DFT results

[r2SCAN on r2SCAN+rVV10 geometries] bare Ta(110), reacted BCl3 (split into BCl (on Ta) and 2 × Cl (on Ta)), coverage 0.81 per nm² (remark: other products may be lower): work function with the adsorbate = 4.84 eV
[r2SCAN on r2SCAN+rVV10 geometries] clean Ti(0001), reacted hexafluoroacetylacetone (enol) (split into C5HF4O2 (on Ti), 2 × F (on Ti) and H (on Ti)), areal coverage of 0.84 per square nanometer (remark: other products may be lower): work function with the adsorbate = 4.27 eV
[r2SCAN on r2SCAN+rVV10 geometries] Ru(0001), with a full layer of H in fcc hollows, intact adsorbed SiH3, coverage 0.99 per nm² (remark: a bond of the surface opens): work function with the adsorbate = 4.76 eV
[r2SCAN on r2SCAN+rVV10 geometries] clean Ir(111), reacted SiH2(NHtBu)2 (split into C8H20N2Si (on Ir) and 2 × H (on Ir)), areal coverage of 0.63 per square nanometer (remark: other products may be lower): work function with the adsorbate = 4.39 eV
[r2SCAN on r2SCAN+rVV10 geometries] clean Co(0001), intact adsorbed CF3COOH, areal coverage of 1.19 per square nanometer: work function with the adsorbate = 4.91 eV
[r2SCAN on r2SCAN+rVV10 geometries] bare, distorted (100) surface of cubic TaN, intact adsorbed CHF3, areal coverage of 0.65 per square nanometer (remark: the thin slab distorts; the surface is metastable, as it has a lower form): work function with the adsorbate = 3.15 eV
[r2SCAN on r2SCAN+rVV10 geometries] clean W(110), intact adsorbed O2, areal coverage of 0.88 per square nanometer (remark: at best metastable, as a reacted form is lower): work function with the adsorbate = 5.54 eV
[r2SCAN on r2SCAN+rVV10 geometries] clean Pt(111), reacted SiHCl3 (split into Cl3Si (on Pt) and H (on Pt)), areal coverage of 0.94 per square nanometer (remark: other products may be lower): work function with the adsorbate = 5.74 eV
[r2SCAN on r2SCAN+rVV10 geometries] bare Mo(110), reacted SiMeCl3 (split into CH3Si (on Mo) and 3 × Cl (on Mo)), coverage 0.89 per nm² (remark: other products may be lower): work function with the adsorbate = 4.21 eV
[r2SCAN on r2SCAN+rVV10 geometries] NiSi(010) (clean surface, Pnma indexing, b = shortest axis), intact adsorbed BuSH, areal coverage of 0.89 per square nanometer (remark: the thin slab distorts; the surface is metastable, as it has a lower form; at best metastable, as a reacted form is lower): work function with the adsorbate = 3.93 eV
[r2SCAN on r2SCAN+rVV10 geometries] clean Al(111), intact adsorbed iPrOH, areal coverage of 0.91 per square nanometer: work function with the adsorbate = 3.08 eV
[r2SCAN on r2SCAN+rVV10 geometries] clean Cu(111), reacted Co2(CO)8 (split into 2 × C4CoO4 (on Cu)), areal coverage of 1.14 per square nanometer (remark: other products may be lower): work function with the adsorbate = 5.31 eV